* 2×1-reconstructed Si(001) with unrebonded SB steps, otherwise H-terminated, reaction NH3(g) → NH2* + H* (dissociative adsorption) at two neighbouring atoms of a step's edge (bare Si and bare Si), 4.73 nm² supercell: RPBE//r²SCAN+rVV10 (remark: r2SCAN+rVV10 missed its lab check on barriers; a spin crossing wasn't calculated) activation energy from the adsorbed state 0.44 eV, ΔE‡ measured from the infinitely separated reactants -0.53 eV, activation energy of the reverse reaction 1.39 eV
* the gas-phase dissociative electron attachment e⁻ + ZnCl(NMe2) → ZnCl + NMe2⁻: ωB97M-V//ωB97X-D3(BJ) (remark: not checked against measurements) thermochemical threshold at 0 K 2.35 eV
* H⁻ production by DEA to gas-phase RuH(CO)2 with Ru(CO)2 as the neutral fragment: CCSD(T)//ωB97X-D3(BJ) (remark: not checked against measurements) thermochemical threshold at 0 K 1.82 eV
* cubic gallium phosphide, substitutional Sn on the P site, charge state -1: PBEsol d(Sn–Ga) for the 4 closest Ga atoms 2.50 angstrom, Sn–Ga bond-stretching force constant (4 nearest Ga neighbours) 8.7 eV/Å²